DFT results

compound & space group & functional & result \\
\hline
YCoF5 & C2/c & r²SCAN+U & rms atomic displacement of yttrium per Cartesian direction at 298 K 0.077 angstrom; rms atomic displacement of cobalt per Cartesian direction at 298 K 0.080 angstrom; rms atomic displacement of fluorine per Cartesian direction at 298 K 0.135 angstrom \\
Cu3AsSe2S2 & C2 & r²SCAN & rms atomic displacement of copper per Cartesian direction at 298 K 0.124 angstrom; rms atomic displacement of arsenic per Cartesian direction at 298 K 0.090 angstrom; rms atomic displacement of selenium per Cartesian direction at 298 K 0.100 angstrom; rms atomic displacement of sulfur per Cartesian direction at 298 K 0.100 angstrom \\
CaIn$_2$Se$_4$ & No. 66 & r²SCAN+rVV10 & rms atomic displacement of calcium per Cartesian direction at 298 K 0.138 angstrom; rms atomic displacement of indium per Cartesian direction at 298 K 0.119 angstrom; rms atomic displacement of selenium per Cartesian direction at 298 K 0.115 angstrom \\
β-ZrMo$_2$O$_8$ & - & r²SCAN & rms atomic displacement of zirconium per Cartesian direction at 298 K 0.065 angstrom; rms atomic displacement of molybdenum per Cartesian direction at 298 K 0.079 angstrom; rms atomic displacement of oxygen per Cartesian direction at 298 K 0.107 angstrom \\
Ba$_2$CaF$_8$ & No. 8 & r²SCAN & rms atomic displacement of barium per Cartesian direction at 298 K 0.100 angstrom; rms atomic displacement of calcium per Cartesian direction at 298 K 0.106 angstrom; rms atomic displacement of fluorine per Cartesian direction at 298 K 0.134 angstrom \\
Sr$_3$LaP$_3$ & No. 198 & r²SCAN+rVV10 & rms atomic displacement of strontium per Cartesian direction at 298 K 0.098 angstrom; rms atomic displacement of lanthanum per Cartesian direction at 298 K 0.096 angstrom; rms atomic displacement of phosphorus per Cartesian direction at 298 K 0.099 angstrom \\
RbInTe2 & I4/mcm & r²SCAN+rVV10 & rms atomic displacement of rubidium per Cartesian direction at 298 K 0.154 angstrom; rms atomic displacement of indium per Cartesian direction at 298 K 0.135 angstrom; rms atomic displacement of tellurium per Cartesian direction at 298 K 0.132 angstrom \\
Ba$_2$GdCl$_7$ & No. 14 & r²SCAN+rVV10 & rms atomic displacement of barium per Cartesian direction at 298 K 0.121 angstrom; rms atomic displacement of gadolinium per Cartesian direction at 298 K 0.104 angstrom; rms atomic displacement of chlorine per Cartesian direction at 298 K 0.142 angstrom \\
Ca$_2$MgF$_6$ & No. 136 & r²SCAN & rms atomic displacement of calcium per Cartesian direction at 298 K 0.100 angstrom; rms atomic displacement of magnesium per Cartesian direction at 298 K 0.088 angstrom; rms atomic displacement of fluorine per Cartesian direction at 298 K 0.123 angstrom \\
Cs$_2$NaTbCl$_6$ & No. 225 & r²SCAN+rVV10 & rms atomic displacement of cesium per Cartesian direction at 298 K 0.173 angstrom; rms atomic displacement of sodium per Cartesian direction at 298 K 0.128 angstrom; rms atomic displacement of terbium per Cartesian direction at 298 K 0.108 angstrom; rms atomic displacement of chlorine per Cartesian direction at 298 K 0.190 angstrom \\
ScWN$_3$ & No. 11 & r²SCAN & rms atomic displacement of scandium per Cartesian direction at 298 K 0.069 angstrom; rms atomic displacement of tungsten per Cartesian direction at 298 K 0.057 angstrom; rms atomic displacement of nitrogen per Cartesian direction at 298 K 0.078 angstrom \\
NiSnF$_6$ & No. 148 & r²SCAN+U & rms atomic displacement of nickel per Cartesian direction at 298 K 0.085 angstrom; rms atomic displacement of tin per Cartesian direction at 298 K 0.080 angstrom; rms atomic displacement of fluorine per Cartesian direction at 298 K 0.113 angstrom \\
Ca$_9$Sn$_3$N$_2$ & No. 164 & r²SCAN & rms atomic displacement of calcium per Cartesian direction at 298 K 0.108 angstrom; rms atomic displacement of tin per Cartesian direction at 298 K 0.101 angstrom; rms atomic displacement of nitrogen per Cartesian direction at 298 K 0.086 angstrom \\
UMoO5 & #54 & r²SCAN+U & rms atomic displacement of uranium per Cartesian direction at 298 K 0.057 angstrom; rms atomic displacement of molybdenum per Cartesian direction at 298 K 0.062 angstrom; rms atomic displacement of oxygen per Cartesian direction at 298 K 0.095 angstrom \\
LaPS$_4$ & No. 142 & r²SCAN+rVV10 & rms atomic displacement of lanthanum per Cartesian direction at 298 K 0.103 angstrom; rms atomic displacement of phosphorus per Cartesian direction at 298 K 0.100 angstrom; rms atomic displacement of sulfur per Cartesian direction at 298 K 0.116 angstrom \\
CoMnSc$_2$O$_6$ & No. 14 & r²SCAN+U & rms atomic displacement of cobalt per Cartesian direction at 298 K 0.067 angstrom; rms atomic displacement of manganese per Cartesian direction at 298 K 0.055 angstrom; rms atomic displacement of scandium per Cartesian direction at 298 K 0.072 angstrom; rms atomic displacement of oxygen per Cartesian direction at 298 K 0.078 angstrom \\
Ag$_2$FeAlO$_4$ & No. 164 & r²SCAN+U & rms atomic displacement of silver per Cartesian direction at 298 K 0.085 angstrom; rms atomic displacement of iron per Cartesian direction at 298 K 0.070 angstrom; rms atomic displacement of aluminum per Cartesian direction at 298 K 0.065 angstrom; rms atomic displacement of oxygen per Cartesian direction at 298 K 0.072 angstrom \\
tetragonal LaOF & P4/nmm & r²SCAN & rms atomic displacement of lanthanum per Cartesian direction at 298 K 0.068 angstrom; rms atomic displacement of oxygen per Cartesian direction at 298 K 0.082 angstrom; rms atomic displacement of fluorine per Cartesian direction at 298 K 0.103 angstrom \\
VFeP & No. 62 & r²SCAN & rms atomic displacement of vanadium per Cartesian direction at 298 K 0.065 angstrom; rms atomic displacement of iron per Cartesian direction at 298 K 0.053 angstrom; rms atomic displacement of phosphorus per Cartesian direction at 298 K 0.057 angstrom \\
In$_7$GeIrO$_8$ & No. 216 & r²SCAN & rms atomic displacement of indium per Cartesian direction at 298 K 0.081 angstrom; rms atomic displacement of germanium per Cartesian direction at 298 K 0.066 angstrom; rms atomic displacement of iridium per Cartesian direction at 298 K 0.059 angstrom; rms atomic displacement of oxygen per Cartesian direction at 298 K 0.082 angstrom \\
double perovskite Sr$_2$FeSbO$_6$ & No. 14 & r²SCAN+U & rms atomic displacement of strontium per Cartesian direction at 298 K 0.082 angstrom; rms atomic displacement of iron per Cartesian direction at 298 K 0.062 angstrom; rms atomic displacement of antimony per Cartesian direction at 298 K 0.051 angstrom; rms atomic displacement of oxygen per Cartesian direction at 298 K 0.091 angstrom \\
Na$_2$MgSiO$_4$ & No. 33 & r²SCAN & rms atomic displacement of sodium per Cartesian direction at 298 K 0.127 angstrom; rms atomic displacement of magnesium per Cartesian direction at 298 K 0.086 angstrom; rms atomic displacement of silicon per Cartesian direction at 298 K 0.077 angstrom; rms atomic displacement of oxygen per Cartesian direction at 298 K 0.104 angstrom \\
6H-BaTcO$_3$ & No. 194 & r²SCAN & rms atomic displacement of barium per Cartesian direction at 298 K 0.079 angstrom; rms atomic displacement of technetium per Cartesian direction at 298 K 0.055 angstrom; rms atomic displacement of oxygen per Cartesian direction at 298 K 0.082 angstrom \\
Na2CuSbS3 & P21/c & r²SCAN & rms atomic displacement of sodium per Cartesian direction at 298 K 0.170 angstrom; rms atomic displacement of copper per Cartesian direction at 298 K 0.144 angstrom; rms atomic displacement of antimony per Cartesian direction at 298 K 0.110 angstrom; rms atomic displacement of sulfur per Cartesian direction at 298 K 0.126 angstrom \\
NaGaO$_2$ & No. 166 & r²SCAN & rms atomic displacement of sodium per Cartesian direction at 298 K 0.087 angstrom; rms atomic displacement of gallium per Cartesian direction at 298 K 0.061 angstrom; rms atomic displacement of oxygen per Cartesian direction at 298 K 0.068 angstrom \\
Pt$_2$NiGe & No. 69 & r²SCAN & rms atomic displacement of platinum per Cartesian direction at 298 K 0.077 angstrom; rms atomic displacement of nickel per Cartesian direction at 298 K 0.085 angstrom; rms atomic displacement of germanium per Cartesian direction at 298 K 0.082 angstrom \\
MnF$_2$ & No. 60 & r²SCAN+U & rms atomic displacement of manganese per Cartesian direction at 298 K 0.095 angstrom; rms atomic displacement of fluorine per Cartesian direction at 298 K 0.120 angstrom \\
Cd$_7$ZnTe$_8$ & No. 216 & r²SCAN+rVV10 & rms atomic displacement of cadmium per Cartesian direction at 298 K 0.158 angstrom; rms atomic displacement of zinc per Cartesian direction at 298 K 0.145 angstrom; rms atomic displacement of tellurium per Cartesian direction at 298 K 0.135 angstrom \\
SrCo2(AsO4)2 & R-3 & r²SCAN+U & rms atomic displacement of strontium per Cartesian direction at 298 K 0.140 angstrom; rms atomic displacement of cobalt per Cartesian direction at 298 K 0.080 angstrom; rms atomic displacement of arsenic per Cartesian direction at 298 K 0.073 angstrom; rms atomic displacement of oxygen per Cartesian direction at 298 K 0.100 angstrom \\
Ba$_2$Cu$_3$O$_4$F$_2$ & No. 139 & r²SCAN & rms atomic displacement of barium per Cartesian direction at 298 K 0.108 angstrom; rms atomic displacement of copper per Cartesian direction at 298 K 0.097 angstrom; rms atomic displacement of oxygen per Cartesian direction at 298 K 0.126 angstrom; rms atomic displacement of fluorine per Cartesian direction at 298 K 0.147 angstrom \\
Ag & No. 225 & r²SCAN & rms atomic displacement of silver per Cartesian direction at 298 K 0.100 angstrom \\
ZnVO$_3$ & No. 2 & r²SCAN+U & rms atomic displacement of zinc per Cartesian direction at 298 K 0.088 angstrom; rms atomic displacement of vanadium per Cartesian direction at 298 K 0.067 angstrom; rms atomic displacement of oxygen per Cartesian direction at 298 K 0.080 angstrom \\